Computed values

m-ZrO₂, Se on the O site (SeO), at the O site with 4 Zr neighbors (average distance 2.21 Å), spin moment 0 μB in the +4 charge state and 1 μB in the +3 charge state, with the +3 charge state in a metastable structure by DFT (r2SCAN) (remark: it has rearranged away from the named sites; one charge is never the lowest (negative U); the carrier changes its orbital on the way; such barriers missed their lab check, and real ones can be far lower) -> Marcus capture barrier (electron capture at charge +4) 0.02 eV